Computed values

- Mo3Ag (P2/m): LAK (remark: doubtful: it includes the strain energy of another functional's geometry) formation enthalpy 0.5 eV/atom
- CuBiSeCl<sub>2</sub> (Cmcm, orthorhombic), (001) biaxial strain, ε = +2.4%: rev-vdW-DF2 strain energy 3.035 meV/atom